Q: What does phonons alone in PBEsol, at 300 K give for the Lu-Y-Cu-Sn compound LuYCu2Sn2 [P3m1, No. 156]?
A: The 300 K mean free path of conduction electrons is 28.5 nm.

Q: What does r2SCAN give for LiCuGa [P63/mmc]?
A: The integrated solar absorptance A_sol of an optically flat surface is 21 %, the localised surface plasmon Q factor (−ε_1/ε_2) for 250 nm light is 1.10, the spectral reflectance at 250 nm is 63 %, the T_vis (daylight, 10 nm thick film) is 37 %, the reflectance contrast between polarisations at 250 nm is 8 points and the plasma frequency anisotropy ω_p,mid/ω_p,max along the principal axes is 0.91.